First-principles data

## oxidation by H2O2(aq) combined with F⁻ of the silicon-germanium bond in the SiH2(OH)-GeH3 cluster used to model SiGe, 3 further explicit waters, etchant at 1 mol/L, its parts already together, multistep oxidation
ωB97M-V/C-PCM//B3LYP-D4 results
remark: this method missed its lab check
Gibbs energy change ΔG for forming the prereaction complex from the separated reactants at 25 °C: 16.7 kJ/mol
ΔG_TS1 referenced to the separate reactants (Si–O bond making and H transfer, T = 25 °C): 45.8 kJ/mol
free energy of intermediate 1 (adduct) at 25 °C with respect to the separated reactants: 34.2 kJ/mol
free energy at 25 °C of the second activated complex (2 hydrogen transfers) relative to the sum of the individual reactant free energies: 53.1 kJ/mol
ΔG of the second intermediate vs. separated reactants (adduct, 25 °C): 40.0 kJ/mol
G_rel(TS3) referenced to separated reactants, Ge-O bond making, Si-Ge and O-O bond breaking plus H transfer, 25 °C: 59.6 kJ/mol

## SiF3-NHSiH3 + H2O reaction in aqueous solution (Si–N cleavage, silicon nitride cluster model), 6 further explicit waters, in pure water, associative path
ωB97M-V/C-PCM//B3LYP-D4 results
remark: this method missed its lab check
Gibbs energy change ΔG for forming the prereaction complex from the separated reactants at 25 °C: 28.5 kJ/mol
free energy of intermediate 1 (adduct) at 25 °C with respect to the separated reactants: 14.9 kJ/mol
ΔG of TS2 vs. separated reactants (H transfer, 25 °C): 13.8 kJ/mol
ΔG of the second intermediate vs. separated reactants (adduct, 25 °C): -15.7 kJ/mol
relative Gibbs energy of the post-reaction complex (25 °C, separated reactants as zero): -39.5 kJ/mol

## aqueous cleavage of the Si-Si bond of SiH3-SiH3 (a cluster model of silicon) by water, 4 further explicit waters, in pure water, associative path
DLPNO-CCSD(T)/CBS//B3LYP-D4 plus ωB97M-V/SMD solvation results
remark: this method missed its lab check
Gibbs energy change ΔG for forming the prereaction complex from the separated reactants at 25 °C: 25.5 kJ/mol
free energy of intermediate 1 (adduct) at 25 °C with respect to the separated reactants: 132.0 kJ/mol
ΔG(TS2, Si–Si cleavage) vs. separated reactants at 25 °C: 143.1 kJ/mol
ΔG of the second intermediate vs. separated reactants (bond broken, new group bound to the center, 25 °C): 122.6 kJ/mol
free energy of the third transition state (2 hydrogen transfers) relative to the isolated reactants at 25 °C: 123.3 kJ/mol
relative Gibbs energy of the post-reaction complex (25 °C, separated reactants as zero): -47.6 kJ/mol

## the aqueous cleavage of the Si-O bond of Si(OH)3-OPO(OH)2 (a cluster model of phosphosilicate glass) by two HF, 3 further explicit waters, etchant at 1 mol/L, its parts already together, associative path
ωB97M-V/C-PCM//B3LYP-D4 results
remark: this method missed its lab check
Gibbs energy change ΔG for forming the prereaction complex from the separated reactants at 25 °C: -2.7 kJ/mol
ΔG_TS1 referenced to the separate reactants (Si–F bond making and H transfer, T = 25 °C): 34.5 kJ/mol
relative Gibbs energy of the intermediate adduct (25 °C, separated reactants taken as zero): -13.3 kJ/mol
G_rel(TS2) at 25 °C (Si–O bond rupture, isolated reactants = 0): 12.0 kJ/mol
relative Gibbs energy of the post-reaction complex (25 °C, separated reactants as zero): -24.6 kJ/mol

## Si-Cl bond cleavage in Si(SiH3)3-Cl (cluster model of halogen-etched Si) by aqueous HF2⁻, 3 further explicit waters, etchant at 1 mol/L, associative path
ωB97M-V/SMD//B3LYP-D4 results
remark: this method missed its lab check
Gibbs energy change ΔG for forming the prereaction complex from the separated reactants at 25 °C: 17.6 kJ/mol
Gibbs free energy change at 25 °C from the separated reactants to transition state 1 (Si-F bond-forming step): 18.1 kJ/mol
relative Gibbs energy of the intermediate adduct (25 °C, separated reactants taken as zero): -13.0 kJ/mol
relative Gibbs energy of the post-reaction complex (25 °C, separated reactants as zero): -27.4 kJ/mol

## the aqueous cleavage of the Si-Si bond of SiH(SiH3)(OH)-SiH3 (a cluster model of silicon) by water (helped by NH3), 3 further explicit waters, etchant at 1 mol/L, associative path
PBE0-D3(BJ)/SMD//B3LYP-D4 results
remark: this method missed its lab check
Gibbs energy change ΔG for forming the prereaction complex from the separated reactants at 25 °C: 9.3 kJ/mol
ΔG_TS1 referenced to the separate reactants (Si–O bond making and H transfer, T = 25 °C): 44.5 kJ/mol
free energy of intermediate 1 (adduct) at 25 °C with respect to the separated reactants: 40.5 kJ/mol
ΔG(TS2, Si–Si cleavage) vs. separated reactants at 25 °C: 53.1 kJ/mol
ΔG of the second intermediate vs. separated reactants (bond broken, new group bound to the center, 25 °C): 34.5 kJ/mol
free energy of the H-transfer transition state TS3 relative to the isolated reactants at 25 °C: 35.6 kJ/mol

## aqueous cleavage of the Si-Si bond of SiH(OSiH3)2-SiH3 (a cluster model of silicon's native oxide) by acid hydrolysis with H3O⁺, 3 further explicit waters, etchant at 1 mol/L, direct path with no adduct
ωB97M-V/SMD//B3LYP-D4 results
remark: this method missed its lab check; probably too high, as the hydronium must stay beside the bond
Gibbs energy change ΔG for forming the prereaction complex from the separated reactants at 25 °C: 44.5 kJ/mol
transition-state free energy relative to infinitely separated reactants at 25 °C (Si–O bond forms as Si–Si bond breaks, with 2 H transfers): 158.8 kJ/mol
relative Gibbs energy of the post-reaction complex (25 °C, separated reactants as zero): -75.9 kJ/mol

## aqueous oxidation of the Si-B bond of SiF3-BH3⁻ (a cluster model of boron-doped silicon) by peracetic acid, 3 further explicit waters, etchant at 1 mol/L, multistep oxidation
ωB97M-V/C-PCM//B3LYP-D4 results
remark: this method missed its lab check
Gibbs energy change ΔG for forming the prereaction complex from the separated reactants at 25 °C: 31.3 kJ/mol
relative Gibbs energy of the intermediate adduct (25 °C, separated reactants taken as zero): 104.1 kJ/mol
Gibbs free energy of TS2 (B–O bond formation, Si–B and O–O bond cleavage, H transfer) relative to the separated reactants at 25 °C: 125.5 kJ/mol
relative Gibbs energy of the post-reaction complex (25 °C, separated reactants as zero): -425.8 kJ/mol

## Al silicate Al-O scission by HF2⁻ (Al(OH)2(H2O)-OSi(OH)3 cluster, aqueous phase), 3 further explicit waters, etchant at 1 mol/L, a path on which the metal first binds the new group
LC-ωPBE-D3(BJ)/SMD//B3LYP-D4 results
remark: this method missed its lab check; includes the metal's uptake of water; the metal may hold too few waters; forms with a further bridge, which can be much lower, were left out
Gibbs energy change ΔG for forming the prereaction complex from the separated reactants at 25 °C: -20.3 kJ/mol

## the aqueous cleavage of the Sc-O bond of Sc(OH)F(H2O)-OSc(OH)2(H2O) (a cluster model of Sc2O3) by acid hydrolysis with H3O⁺, 3 further explicit waters, etchant at 1 mol/L, hydrolysis
ωB97M-V/C-PCM//B3LYP-D4 results
remark: this method missed its lab check; includes the metal's uptake of water; the metal may hold too few waters; forms with a further bridge, which can be much lower, were left out
Gibbs energy change ΔG for forming the prereaction complex from the separated reactants at 25 °C: -162.8 kJ/mol
Gibbs energy of activation Δ‡G from separated reactants (scandium–oxygen bond cleavage, T = 25 °C): -115.5 kJ/mol
relative Gibbs energy of the post-reaction complex (25 °C, separated reactants as zero): -128.3 kJ/mol

## F⁻-induced scission of the Sc–O bond of Sc(OH)2(H2O)-OSi(OH)3 (a model cluster for Sc silicate) in water, 3 further explicit waters, etchant at 1 mol/L, a path on which the metal first binds the new group
LC-ωPBE-D3(BJ)/SMD//B3LYP-D4 results
remark: this method missed its lab check; includes the metal's uptake of water; the metal may hold too few waters; forms with a further bridge, which can be much lower, were left out
Gibbs energy change ΔG for forming the prereaction complex from the separated reactants at 25 °C: -32.2 kJ/mol
Gibbs free energy change at 25 °C from the separated reactants to transition state 1 (Sc-F bond-forming step): -5.4 kJ/mol
ΔG for forming the first intermediate, with the bond unbroken and a new non-water ligand on the metal, from the separate reactants at 25 °C: -53.9 kJ/mol
free energy at 25 °C of the second activated complex (2 hydrogen transfers) relative to the sum of the individual reactant free energies: -26.8 kJ/mol
relative free energy of the bond-intact second intermediate bearing a new non-aqua ligand on the metal (25 °C, sum of isolated reactants set to zero): -26.2 kJ/mol
Gibbs free energy change from the isolated reactants to transition state 3 (scandium–oxygen bond scission) at 25 °C: -11.3 kJ/mol

## the aqueous cleavage of the Mo-O bond of MoO2(OH)-OMoO2OH (a cluster model of MoO3) by water, 6 further explicit waters, in pure water, hydrolysis
PBE0-D3(BJ)/SMD//B3LYP-D4 results
remark: this method missed its lab check; includes the metal's uptake of water; the metal may hold too few waters; forms with a further bridge, which can be much lower, were left out
Gibbs energy change ΔG for forming the prereaction complex from the separated reactants at 25 °C: -21.5 kJ/mol
Gibbs energy of activation Δ‡G from separated reactants (molybdenum–oxygen bond cleavage, T = 25 °C): 37.3 kJ/mol
relative Gibbs energy of the post-reaction complex (25 °C, separated reactants as zero): -5.3 kJ/mol

## Si-H bond scission in SiH(NH2)2-H by OH⁻ in aqueous solution, as a model of hydrogen-rich nitride or polysilazane, 3 further explicit waters, etchant at 1 mol/L, associative path
LC-ωPBE-D3(BJ)/SMD//B3LYP-D4 results
remark: this method missed its lab check
Gibbs energy change ΔG for forming the prereaction complex from the separated reactants at 25 °C: 34.6 kJ/mol
ΔG_TS1 referenced to the separate reactants (Si–O bond making and H transfer, T = 25 °C): 62.2 kJ/mol
free energy of intermediate 1 (adduct) at 25 °C with respect to the separated reactants: 30.2 kJ/mol
G_rel(TS2) at 25 °C (Si–H bond rupture, isolated reactants = 0): 59.2 kJ/mol
ΔG of the second intermediate vs. separated reactants (bond broken, new group bound to the center, 25 °C): 17.4 kJ/mol
free energy of the H-transfer transition state TS3 relative to the isolated reactants at 25 °C: 28.8 kJ/mol

## breaking of the Si-O bond of Si(OH)2-O in ring Si(OH)2O(SiH2O)2 (strained SiO2 cluster) by water, with NH3 assisting, in aqueous solution, 3 further explicit waters, etchant at 1 mol/L, associative path
PBE0-D3(BJ)/SMD//B3LYP-D4 results
remark: this method missed its lab check
Gibbs energy change ΔG for forming the prereaction complex from the separated reactants at 25 °C: 11.0 kJ/mol
ΔG_TS1 referenced to the separate reactants (Si–O bond making and H transfer, T = 25 °C): 49.0 kJ/mol
relative Gibbs energy of the intermediate adduct (25 °C, separated reactants taken as zero): 32.1 kJ/mol
G_rel(TS2) at 25 °C (Si–O bond rupture, isolated reactants = 0): 46.9 kJ/mol
relative Gibbs energy of the post-reaction complex (25 °C, separated reactants as zero): -1.9 kJ/mol

## hydrolytic Si–O bond scission by water alone in aqueous SiF3-OSn(OH)3 (a molecular model of tin silicate), 3 further explicit waters, in pure water, associative path
ωB97M-V/C-PCM//B3LYP-D4 results
remark: this method missed its lab check; includes the metal's uptake of water; the metal may hold too few waters; forms with a further bridge, which can be much lower, were left out
Gibbs energy change ΔG for forming the prereaction complex from the separated reactants at 25 °C: -55.6 kJ/mol
Gibbs free energy change at 25 °C from the separated reactants to transition state 1 (Si-O bond-forming step): -27.2 kJ/mol
free energy of intermediate 1 (adduct) at 25 °C with respect to the separated reactants: -32.4 kJ/mol
ΔG of the second intermediate vs. separated reactants (adduct, 25 °C): -42.8 kJ/mol
free energy of the third transition state (2 hydrogen transfers) relative to the isolated reactants at 25 °C: -8.1 kJ/mol
Gibbs energy ΔG at 25 °C of the third intermediate (an adduct) referenced to infinitely separated reactants: -34.0 kJ/mol

## aqueous cleavage of the Si-Si bond of SiH(OSiH3)2-SiH3 (a cluster model of silicon's native oxide) by HF2⁻ with NH4⁺, 3 further explicit waters, etchant at 1 mol/L, its parts already together, associative path
r2SCAN-D4/SMD//B3LYP-D4 results
remark: this method missed its lab check
Gibbs energy change ΔG for forming the prereaction complex from the separated reactants at 25 °C: 38.5 kJ/mol
free energy of TS1 with respect to the isolated reactants at 25 °C (Si–F formation with 2 H transfers): 49.2 kJ/mol
relative Gibbs energy of the intermediate adduct (25 °C, separated reactants taken as zero): 32.6 kJ/mol
ΔG‡ of TS2 for Si–Si scission with 2 H transfers at 25 °C, measured from the separated reactants: 71.6 kJ/mol
relative Gibbs energy of the post-reaction complex (25 °C, separated reactants as zero): -110.5 kJ/mol